First-principles data

With MVS, we obtain for tetragonal Cr2MoAg12 (I4/m) a net moment of 0.6 μB per atom.